| compound | space group | system | functional | result |
|---|---|---|---|---|
| monoclinic ZrSeTe | P2_1/m, #11 | at 4 GPa | r2SCAN+D3(BJ) | maximum first-shell Te–neighbour separation r_max 2.870 Å; change in cell volume -10.56 % |
| monoclinic Ta2Te3 | C2/m, #12 | +0.5% biaxial strain in the (001) plane | r2SCAN+D3(BJ) | maximum first-shell Te–neighbour separation r_max 2.894 Å; strain perpendicular to the (001) plane -0.108 % |
| monoclinic Sn4Ge2Se3Te3 | P2/m, #10 | at 2 GPa | r²SCAN | maximum first-shell Te–neighbour separation r_max 3.134 Å; change in cell volume -3.609 % |
| orthorhombic C2N2Te | Cmce, #64 | at 4.5 GPa | HSE06+D3 | maximum first-shell Te–neighbour separation r_max 2.073 Å; change in cell volume -22.34 % |
| orthorhombic Cu2SnTe3 | Cmc2_1, #36 | +2% biaxial strain in the (001) plane | r²SCAN | maximum first-shell Te–neighbour separation r_max 2.898 Å; strain perpendicular to the (001) plane -1.106 % |
| monoclinic C5H8Te3 | C2/c, #15 | at 2 GPa | HSE06+D3 | maximum first-shell Te–neighbour separation r_max 2.162 Å; change in cell volume -16.64 % |
| Cd2Hg2Te3S | P1 | -3% uniaxial strain along [001] | HSE | maximum first-shell Te–neighbour separation r_max 2.848 Å; average strain perpendicular to the loading direction 1.191 % |
| ZrSnTe10 | Amm2 | at 4 GPa | r2SCAN+rVV10 | maximum first-shell Te–neighbour separation r_max 3.995 Å; change in cell volume -13.09 % |
| Zn5SeTe4 | Cm | +3% uniaxial strain along [001] | r²SCAN | maximum first-shell Te–neighbour separation r_max 2.695 Å; average strain perpendicular to the loading direction -0.626 % |
| orthorhombic Cs2PbTe2 | Ibam, #72 | -2.4% biaxial strain in the (001) plane | HSE | maximum first-shell Te–neighbour separation r_max 3.140 Å; strain perpendicular to the (001) plane 1.759 % |
| triclinic ordered Pb2Cu2Te0.5S0.5Se2 | P-1, #2 | -1.2% biaxial strain in the (100) plane | r²SCAN | maximum first-shell Te–neighbour separation r_max 2.680 Å; strain perpendicular to the (100) plane 1.685 % |
| monoclinic ordered Ag5Te2Se0.5S0.5 | C2, #5 | at 6 GPa | r²SCAN | maximum first-shell Te–neighbour separation r_max 3.194 Å; change in cell volume -13.32 % |
| monoclinic ordered SnCdSe1.5Te0.5 | C2/m, #12 | at 1 GPa | r²SCAN | maximum first-shell Te–neighbour separation r_max 3.083 Å; change in cell volume -1.728 % |
| monoclinic ordered Cd0.25Hg0.25Zn0.5Te | Pm, #6 | +1.2% biaxial strain in the (001) plane | HSE | maximum first-shell Te–neighbour separation r_max 2.852 Å; strain perpendicular to the (001) plane -0.982 % |
| triclinic C6H14P4O4Te2 | P-1, #2 | - | rVV10 | maximum first-shell Te–neighbour separation r_max 2.050 Å |
| orthorhombic Cu2Te (dicopper telluride) | Cmcm, #63 | -2% biaxial strain in the (010) plane | r2SCAN+D3(BJ) | maximum first-shell Te–neighbour separation r_max 2.544 Å; strain perpendicular to the (010) plane 2.313 % |
| orthorhombic Ag3TeSe4 | Cmmm, #65 | +0.5% uniaxial strain along [001] | r²SCAN | maximum first-shell Te–neighbour separation r_max 2.807 Å |
| Cd3GeS3Te | Amm2 | -4.5% biaxial strain in the (001) plane | HSE | maximum first-shell Te–neighbour separation r_max 2.855 Å; strain perpendicular to the (001) plane 7.910 % |
| C8H6N2O2Te4 | P-1 | - | r2SCAN+D3(BJ) | maximum first-shell Te–neighbour separation r_max 2.087 Å |
| PtTa2Te6 | C2/m | at 0.5 GPa | r2SCAN+D3(BJ) | maximum first-shell Te–neighbour separation r_max 2.870 Å; change in cell volume -1.304 % |
| monoclinic ordered WSe0.25Te1.75 | Pm, #6 | +1.6% uniaxial strain along [100] | r2SCAN+rVV10 | maximum first-shell Te–neighbour separation r_max 2.756 Å; average strain perpendicular to the loading direction -0.314 % |
| triclinic C12H8N2Te4 | P-1, #2 | at 2 GPa | r2SCAN+D3(BJ) | maximum first-shell Te–neighbour separation r_max 2.056 Å; change in cell volume -8.189 % |
| Ga2As2Se3Te3 | P2/m | +0.5% uniaxial strain along [010] | r²SCAN | maximum first-shell Te–neighbour separation r_max 2.912 Å; average strain perpendicular to the loading direction -0.194 % |
| orthorhombic Sn3Mg2Se2Te3 | Immm, #71 | - | HSE | maximum first-shell Te–neighbour separation r_max 3.177 Å |